DFT results

HSE06 gives trigonal Au$_{3}$RbSe$_{2}$ (P$\bar{3}$m1, no. 164) a calculated bandgap of 2.50 eV. LDA predicts that the neutral $\mathrm{Ga_{In}}$ defect (next to 4 As) in orthorhombic As$_{3}$GaIn$_{3}$Sb (Amm2, no. 38) (32-atom cell) has a calculated ε(lowest unoccupied) − ε(highest occupied) of 0.000 eV.